Calculated properties

aqueous equilibrium [Fe(CN)5(H2O)]²⁻ + CN⁻ ⇌ [Fe(CN)6]³⁻ + H2O, ligand, in any protonation state: cyanide by PBE0-D3(BJ)/SMD//B3LYP-D4 with 12 explicit outer waters (remark: the same calculation in ωB97M-V/SMD missed its lab check; the method's mean absolute error on like measurements is 2.2 log units) → log10 of the binding constant at 25 °C 9.0
the aqueous equilibrium [Ag(NH3)2]⁺ + NH3 ⇌ [Ag(NH3)3]⁺ by PBE0-D3(BJ)/SMD//B3LYP-D4 with no outer waters (remark: the same calculation in ωB97M-V/SMD missed its lab check; the method's mean absolute error on like measurements is 8.8 log units) → log10 of the binding constant at 25 °C -1.7
the aqueous equilibrium [Mn(H2O)6]²⁺ + CH2N5⁻ ⇌ [Mn(CH2N5)(H2O)5]⁺ + H2O, ligand, in any protonation state: 5-aminotetrazolate by LC-ωPBE-D3(BJ)/SMD//B3LYP-D4 with no outer waters (remark: the same calculation in ωB97M-V/SMD missed its lab check; the method's mean absolute error on like measurements is 8.8 log units) → log10 of the binding constant at 25 °C 4.7
displacement of H2O from neutral [CoCl3(H2O)3] by Cl⁻ in water to give the [CoCl4(H2O)2]⁻ anion by DLPNO-CCSD(T)/CBS//B3LYP-D4 plus ωB97M-V/SMD solvation with no outer waters (remark: the same calculation in ωB97M-V/SMD missed its lab check; the method's mean absolute error on like measurements is 9.5 log units; a large T1 diagnostic; a closed shell was kept, though an open one is lower; a structure keeps a stray imaginary mode) → log10 of the binding constant at 25 °C 5.5
[Co(HO2)(H2O)5]⁺(aq) + HO2⁻(aq) ⇌ [Co(HO2)2(H2O)3](aq) + 2 H2O, ligand, in any protonation state: peroxide by r2SCAN-D4/SMD//B3LYP-D4 with no outer waters (remark: the same calculation in ωB97M-V/SMD missed its lab check; the method's mean absolute error on like measurements is 8.8 log units) → log10 of the binding constant at 25 °C 13.6
displacement of 3 H2O from aqueous [Bi(H2O)8]³⁺ by one C2H2N3⁻ anion to form [Bi(C2H3N3)(OH)(H2O)4]²⁺, ligand, in any protonation state: 1,2,4-triazole by DLPNO-CCSD(T)/CBS//B3LYP-D4 plus ωB97M-V/SMD solvation with no outer waters (remark: the same calculation in ωB97M-V/SMD missed its lab check; the method's mean absolute error on like measurements is 9.5 log units) → log10 of the binding constant at 25 °C 18.3
displacement of H2O from [Ga(H2O)6]³⁺ by C6H5N3 to form [Ga(C6H5N3)(H2O)5]³⁺ in aqueous solution, ligand, in any protonation state: benzotriazole by PBE0-D3(BJ)/SMD//B3LYP-D4 with 12 explicit outer waters (remark: the same calculation in ωB97M-V/SMD missed its lab check; the method's mean absolute error on like measurements is 2.2 log units) → log10 of the binding constant at 25 °C -1.3
displacement of H2O from [Ru(NH3)2(H2O)4]³⁺ by NH3 to form [Ru(NH3)3(H2O)3]³⁺ in aqueous solution by ωB97M-V/SMD//B3LYP-D4 with 12 explicit outer waters (remark: this method missed its lab check; the method's mean absolute error on like measurements is 1.8 log units) → log10 of the binding constant at 25 °C 6.1, standard Gibbs energy of reaction at 25 °C -34.6 kJ/mol
formation of [Cd(C2H4NO2)(H2O)4]⁺ from [Cd(H2O)7]²⁺ and C2H4NO2⁻ with release of 3 H2O in aqueous solution, ligand, in any protonation state: glycinate by ωB97M-V/SMD//B3LYP-D4 with 12 explicit outer waters (remark: this method missed its lab check; the method's mean absolute error on like measurements is 1.8 log units) → log10 of the binding constant at 25 °C 6.1, standard Gibbs energy of reaction at 25 °C -35.0 kJ/mol
formation of [Sn(C2H3N3)(OH)(H2O)2]⁺ from [Sn(H2O)5]²⁺ and C2H2N3⁻ with release of 2 H2O in aqueous solution, ligand, in any protonation state: 1,2,4-triazole by LC-ωPBE-D3(BJ)/SMD//B3LYP-D4 with no outer waters (remark: the same calculation in ωB97M-V/SMD missed its lab check; the method's mean absolute error on like measurements is 8.8 log units) → log10 of the binding constant at 25 °C 18.2
[Fe(H2O)6]^3+ + C4H4O4^2- = [Fe(C4H5O4)(OH)(H2O)4]^+ + H2O (aqueous), ligand, in any protonation state: succinate by LC-ωPBE-D3(BJ)/SMD//B3LYP-D4 with no outer waters (remark: the same calculation in ωB97M-V/SMD missed its lab check; the method's mean absolute error on like measurements is 8.8 log units) → log10 of the binding constant at 25 °C 27.6
reaction [Pb(NH3)4(H2O)]²⁺ + NH3 ⇌ [Pb(NH3)5]²⁺ + H2O in aqueous solution by LC-ωPBE-D3(BJ)/SMD//B3LYP-D4 with no outer waters (remark: the same calculation in ωB97M-V/SMD missed its lab check; the method's mean absolute error on like measurements is 8.8 log units) → log10 of the binding constant at 25 °C 0.1
[Fe(H2O)6]³⁺ + CH3O3S⁻ ⇌ [Fe(CH3O3S)(H2O)5]²⁺ + H2O in water, ligand, in any protonation state: methanesulfonate by PBE0-D3(BJ)/SMD//B3LYP-D4 with 12 explicit outer waters (remark: the same calculation in ωB97M-V/SMD missed its lab check; the method's mean absolute error on like measurements is 2.2 log units) → log10 of the binding constant at 25 °C 2.8
[Al(H2O)6]³⁺ + CH3O3S⁻ ⇌ [Al(CH3O3S)(H2O)5]²⁺ + H2O in water, ligand, in any protonation state: methanesulfonate by ωB97M-V/C-PCM//B3LYP-D4 with no outer waters (remark: the same calculation in ωB97M-V/SMD missed its lab check) → log10 of the binding constant at 25 °C 10.9
reaction [Mn(NH3)3(H2O)3]²⁺ + NH3 ⇌ [Mn(NH3)4(H2O)2]²⁺ + H2O in aqueous solution by ωB97M-V/SMD//B3LYP-D4 with 12 explicit outer waters (remark: this method missed its lab check; the method's mean absolute error on like measurements is 1.8 log units) → log10 of the binding constant at 25 °C 2.0, standard Gibbs energy of reaction at 25 °C -11.6 kJ/mol
the aqueous equilibrium [Cu(SO4)(H2O)5] + SO4²⁻ ⇌ [Cu(SO4)2(H2O)4]²⁻ + H2O, ligand, in any protonation state: sulfate by ωB97M-V/C-PCM//B3LYP-D4 with no outer waters (remark: the same calculation in ωB97M-V/SMD missed its lab check) → log10 of the binding constant at 25 °C 13.0
the aqueous equilibrium [MnF3(H2O)3]⁻ + F⁻ ⇌ [MnF4]²⁻ + 3 H2O by ωB97M-V/SMD//B3LYP-D4 with no outer waters (remark: this method missed its lab check; the method's mean absolute error on like measurements is 8.1 log units) → log10 of the binding constant at 25 °C 12.0, standard Gibbs energy of reaction at 25 °C -68.7 kJ/mol
ligand substitution [Co(H2O)6]²⁺ + SO3²⁻ ⇄ [Co(SO3)(H2O)5]⁰ + H2O in aqueous medium, ligand, in any protonation state: sulfite by r2SCAN-D4/SMD//B3LYP-D4 with 12 explicit outer waters (remark: the same calculation in ωB97M-V/SMD missed its lab check; the method's mean absolute error on like measurements is 1.9 log units) → log10 of the binding constant at 25 °C 6.4
F⁻ coordination to aqueous [Ca(H2O)8]²⁺ forming [CaF(H2O)7]⁺ and releasing H2O by PBE0-D3(BJ)/SMD//B3LYP-D4 with 12 explicit outer waters (remark: the same calculation in ωB97M-V/SMD missed its lab check; the method's mean absolute error on like measurements is 2.2 log units) → log10 of the binding constant at 25 °C 3.2
the aqueous equilibrium [Ga(NH2OH)(H2O)5]³⁺ + NH2OH ⇌ [Ga(NH2OH)2(H2O)4]³⁺ + H2O, ligand, in any protonation state: hydroxylamine by ωB97M-V/SMD//B3LYP-D4 with no outer waters (remark: this method missed its lab check; the method's mean absolute error on like measurements is 8.1 log units) → log10 of the binding constant at 25 °C 5.1, standard Gibbs energy of reaction at 25 °C -28.9 kJ/mol
solution-phase equilibrium C3H10N2 + [Ni(H2O)6]²⁺ ⇌ [Ni(C3H10N2)(H2O)4]²⁺ + 2 H2O (solvent: water), ligand, in any protonation state: 1,3-diaminopropane by ωB97M-V/SMD//B3LYP-D4 with 12 explicit outer waters (remark: this method missed its lab check; the method's mean absolute error on like measurements is 1.8 log units) → log10 of the binding constant at 25 °C 11.6, standard Gibbs energy of reaction at 25 °C -66.4 kJ/mol
displacement of H2O from [Fe(H2O)6]³⁺ by C2H3N3 to form [Fe(C2H3N3)(H2O)5]³⁺ in aqueous solution, ligand, in any protonation state: 1,2,4-triazole by r2SCAN-D4/SMD//B3LYP-D4 with no outer waters (remark: the same calculation in ωB97M-V/SMD missed its lab check; the method's mean absolute error on like measurements is 8.8 log units) → log10 of the binding constant at 25 °C 1.8
aqueous equilibrium [CdCl3(H2O)3]⁻ + Cl⁻ ⇌ [CdCl4]²⁻ + 3 H2O by ωB97M-V/SMD//B3LYP-D4 with no outer waters (remark: this method missed its lab check; the method's mean absolute error on like measurements is 8.1 log units) → log10 of the binding constant at 25 °C 9.9, standard Gibbs energy of reaction at 25 °C -56.8 kJ/mol
the aqueous equilibrium [Al(H2O)6]³⁺ + Cl⁻ ⇌ [AlCl(H2O)5]²⁺ + H2O by PBE0-D3(BJ)/SMD//B3LYP-D4 with 12 explicit outer waters (remark: the same calculation in ωB97M-V/SMD missed its lab check; the method's mean absolute error on like measurements is 2.2 log units) → log10 of the binding constant at 25 °C -4.3
complexation equilibrium [Ni(H2O)6]²⁺ + CH3S⁻ ⇌ [Ni(CH3S)(H2O)5]⁺ + H2O in water, ligand, in any protonation state: methanethiolate by r2SCAN-D4/SMD//B3LYP-D4 with no outer waters (remark: the same calculation in ωB97M-V/SMD missed its lab check; the method's mean absolute error on like measurements is 8.8 log units) → log10 of the binding constant at 25 °C 15.3
the aqueous equilibrium [Al(H2O)6]³⁺ + C7H5O2⁻ ⇌ [Al(C7H5O2)(H2O)5]²⁺ + H2O, ligand, in any protonation state: benzoate by PBE0-D3(BJ)/SMD//B3LYP-D4 with no outer waters (remark: the same calculation in ωB97M-V/SMD missed its lab check; the method's mean absolute error on like measurements is 8.8 log units) → log10 of the binding constant at 25 °C 13.7
Au(H2O)2+ + NH2OH = Au(NH2OH)(H2O)+ + H2O (aqueous), ligand, in any protonation state: hydroxylamine by PBE0-D3(BJ)/SMD//B3LYP-D4 with no outer waters (remark: the same calculation in ωB97M-V/SMD missed its lab check; the method's mean absolute error on like measurements is 8.8 log units) → log10 of the binding constant at 25 °C 11.8
the aqueous equilibrium [Zn(H2O)6]²⁺ + C2H8N2 ⇌ [Zn(C2H8N2)(H2O)4]²⁺ + 2 H2O, ligand, in any protonation state: ethylenediamine by ωB97M-V/C-PCM//B3LYP-D4 with no outer waters (remark: the same calculation in ωB97M-V/SMD missed its lab check) → log10 of the binding constant at 25 °C 13.8
displacement of H2O from [Ru(NH3)4(H2O)2]³⁺ by NH3 to form [Ru(NH3)5(H2O)]³⁺ in aqueous solution by r2SCAN-D4/SMD//B3LYP-D4 with 12 explicit outer waters (remark: the same calculation in ωB97M-V/SMD missed its lab check; the method's mean absolute error on like measurements is 1.9 log units) → log10 of the binding constant at 25 °C 3.5
the aqueous equilibrium [Al(H2O)6]³⁺ + C7H4O3²⁻ ⇌ [Al(C7H4O3)(H2O)4]⁺ + 2 H2O, ligand, in any protonation state: salicylate by ωB97M-V/SMD//B3LYP-D4 with 12 explicit outer waters plus a DLPNO-CCSD(T) correction found without them (remark: the same calculation in ωB97M-V/SMD missed its lab check; the method's mean absolute error on like measurements is 2.3 log units) → log10 of the binding constant at 25 °C 16.7
aqueous-phase conversion of [In(H2O)6]³⁺ to [In(C2H2O2S)(H2O)4]⁺ by uptake of C2H2O2S²⁻ and loss of 2 H2O, ligand, in any protonation state: thioglycolate by ωB97M-V/C-PCM//B3LYP-D4 with no outer waters (remark: the same calculation in ωB97M-V/SMD missed its lab check) → log10 of the binding constant at 25 °C 46.4
displacement of 2 H2O from aqueous [In(H2O)6]³⁺ by one C5HF6O2⁻ anion to form [In(C5HF6O2)(H2O)4]²⁺, ligand, in any protonation state: hexafluoroacetylacetonate by r2SCAN-D4/SMD//B3LYP-D4 with no outer waters (remark: the same calculation in ωB97M-V/SMD missed its lab check; the method's mean absolute error on like measurements is 8.8 log units) → log10 of the binding constant at 25 °C 7.5